Simulation summary

V₂CaO₆ (P312), temperature: 300
functional: Boltzmann equation in PET-MAD, on a structure that the potential relaxed and DFT didn't
average phonon linewidth-to-frequency ratio at room temperature from the Boltzmann transport equation with a machine-learned interatomic potential: 17.01 %

CuNa₂O₂ (Immm), temperature: 300
functional: Boltzmann equation in PET-OMat, on a structure that the potential relaxed and DFT didn't
average phonon linewidth-to-frequency ratio at room temperature from the Boltzmann transport equation with a machine-learned interatomic potential: 3.53 %
fractional contribution of the wave-like channel to κ_ph at room temperature from the BTE using a machine-learning potential (MLP): 2.66 %
fraction of the scattering of heat-carrying phonons arising from four-phonon (4ph) processes at room temperature in a Boltzmann transport calculation with a machine learning interatomic potential (MLIP): 13.4 %
phonon MFP at 50% of cumulative κ_L at room temperature from the Boltzmann transport equation with an MLIP: 19.3 nm

Cd₃Cs₂Te₄ (Ibam), temperature: 300
functional: Boltzmann equation in PET-MAD, on a structure that the potential relaxed and DFT didn't
average phonon linewidth-to-frequency ratio at room temperature from the Boltzmann transport equation with a machine-learned interatomic potential: 4.72 %

VNaO₃ (C2/c), temperature: 300
functional: Boltzmann equation in PET-MAD, on a structure that the potential relaxed and DFT didn't
average phonon linewidth-to-frequency ratio at room temperature from the Boltzmann transport equation with a machine-learned interatomic potential: 8.10 %

In₂AuCuTe₄ (I4̄), temperature: 300
functional: Boltzmann equation in PET-MAD, on a structure that the potential relaxed and DFT didn't
average phonon linewidth-to-frequency ratio at room temperature from the Boltzmann transport equation with a machine-learned interatomic potential: 12.75 %

Zn₁₃Sb₄As₆ (P1), temperature: 300
functional: Boltzmann equation in PET-MAD, on a structure that the potential relaxed and DFT didn't
average phonon linewidth-to-frequency ratio at room temperature from the Boltzmann transport equation with a machine-learned interatomic potential: 10.92 %

TlInTe2 (C2/c), temperature: 300
functional: Boltzmann equation in PET-MAD, on a structure that the potential relaxed and DFT didn't
average phonon linewidth-to-frequency ratio at room temperature from the Boltzmann transport equation with a machine-learned interatomic potential: 20.82 %

Ta2VO6 (P42/mnm), temperature: 300, grain: 50
functional: Boltzmann equation in PET-OMat, on a structure that the potential relaxed and DFT didn't
average phonon linewidth-to-frequency ratio at room temperature from the Boltzmann transport equation with a machine-learned interatomic potential: 2.48 %
fractional contribution of the wave-like channel to κ_ph at room temperature from the BTE using a machine-learning potential (MLP): 5.98 %
fraction of the scattering of heat-carrying phonons arising from four-phonon (4ph) processes at room temperature in a Boltzmann transport calculation with a machine learning interatomic potential (MLIP): 11.0 %
phonon MFP at 50% of cumulative κ_L at room temperature from the Boltzmann transport equation with an MLIP: 29.7 nm

Mg₃Sb₂ (P2/m), temperature: 300
functional: Boltzmann equation in PET-MAD, on a structure that the potential relaxed and DFT didn't
average phonon linewidth-to-frequency ratio at room temperature from the Boltzmann transport equation with a machine-learned interatomic potential: 8.85 %

Sb2Se3 (P-3m1), temperature: 300
functional: Boltzmann equation in PET-MAD, on a structure that the potential relaxed and DFT didn't
average phonon linewidth-to-frequency ratio at room temperature from the Boltzmann transport equation with a machine-learned interatomic potential: 12.12 %

CdCuGe₃As₅ (Cc), temperature: 300
functional: Boltzmann equation in PET-MAD, on a structure that the potential relaxed and DFT didn't
average phonon linewidth-to-frequency ratio at room temperature from the Boltzmann transport equation with a machine-learned interatomic potential: 1.07 %
fractional contribution of the wave-like channel to κ_ph at room temperature from the BTE using a machine-learning potential (MLP): 3.92 %
fraction of the scattering of heat-carrying phonons arising from four-phonon (4ph) processes at room temperature in a Boltzmann transport calculation with a machine learning interatomic potential (MLIP): 8.7 %
phonon MFP at 50% of cumulative κ_L at room temperature from the Boltzmann transport equation with an MLIP: 111.4 nm

IrRuSb₅Te (C2/m), temperature: 300, grain: 50
functional: Boltzmann equation in PET-MAD, on a structure that the potential relaxed and DFT didn't
average phonon linewidth-to-frequency ratio at room temperature from the Boltzmann transport equation with a machine-learned interatomic potential: 0.35 %
fractional contribution of the wave-like channel to κ_ph at room temperature from the BTE using a machine-learning potential (MLP): 0.72 %
fraction of the scattering of heat-carrying phonons arising from four-phonon (4ph) processes at room temperature in a Boltzmann transport calculation with a machine learning interatomic potential (MLIP): 3.3 %
phonon MFP at 50% of cumulative κ_L at room temperature from the Boltzmann transport equation with an MLIP: 204.8 nm